{"formula": "beta1-Cu3Al", "sg": "Fm-3m", "xc": "DFT (r2SCAN)", "density [g/cm³]": 7.48, "energy above competing phases [meV/atom]": 17, "cohesive energy [eV/atom]": 4.00, "states at Fermi level [per eV per atom]": 0.26}
{"formula": "yttrium indium silicide (Y20InSi11)", "sg": "Amm2", "xc": "DFT (r2SCAN)", "density [g/cm³]": 4.54, "energy above competing phases [meV/atom]": 9, "cohesive energy [eV/atom]": 5.01, "states at Fermi level [per eV per atom]": 0.51}
{"formula": "CaC4N6", "sg": "Pnnm", "xc": "r2SCAN+rVV10", "density [g/cm³]": 1.52, "cohesive energy [eV/atom]": 5.72}
{"formula": "magnesium cadmium telluride (MgCdTe2)", "sg": "P-4m2", "xc": "r2SCAN+rVV10", "density [g/cm³]": 4.79, "energy above competing phases [meV/atom]": 3, "cohesive energy [eV/atom]": 2.79}
{"formula": "calcium vanadium oxide (Ca5VO6)", "sg": "C2/m", "xc": "r2SCAN+U", "density [g/cm³]": 3.68, "energy above competing phases [meV/atom]": 28}
{"formula": "BaGaAlTe4", "sg": "P4/nbm", "xc": "r2SCAN+rVV10", "density [g/cm³]": 5.06, "energy above competing phases [meV/atom]": 0, "cohesive energy [eV/atom]": 3.70}
{"formula": "Cu2PSe3", "sg": "P2_1/c", "xc": "r2SCAN+rVV10", "density [g/cm³]": 5.08, "energy above competing phases [meV/atom]": 112, "cohesive energy [eV/atom]": 3.39}
{"formula": "lithium manganese oxide (Li2Mn3O7)", "sg": "P-1", "xc": "DFT (r2SCAN)", "density [g/cm³]": 4.12, "energy above competing phases [meV/atom]": 17, "cohesive energy [eV/atom]": 4.86}
{"formula": "perovskite sodium antimonate", "sg": "Pnma", "xc": "DFT (r2SCAN)", "density [g/cm³]": 5.67, "energy above competing phases [meV/atom]": 49, "cohesive energy [eV/atom]": 4.17, "experimental value": "NaSbO3 (brizziite, R-3): density = 4.95 g/cm³ (calculated from X-ray cell)"}
{"formula": "gallium(II) sulfide", "sg": "R-3m", "xc": "rev-vdW-DF2", "density [g/cm³]": 3.84, "energy above competing phases [meV/atom]": 5, "experimental value": "GaS (P63/mmc): density = 3.86 g/cm³ (298 K)"}
{"formula": "scandium cobalt germanide (Sc3Co2Ge3)", "sg": "Cmcm", "xc": "DFT (r2SCAN)", "density [g/cm³]": 5.93, "energy above competing phases [meV/atom]": 12, "cohesive energy [eV/atom]": 4.87, "states at Fermi level [per eV per atom]": 0.35}
{"formula": "hafnium titanium boride (Hf44TiB90)", "sg": "Cmmm", "xc": "DFT (r2SCAN)", "density [g/cm³]": 11.08, "energy above competing phases [meV/atom]": 2, "cohesive energy [eV/atom]": 7.30, "states at Fermi level [per eV per atom]": 0.08}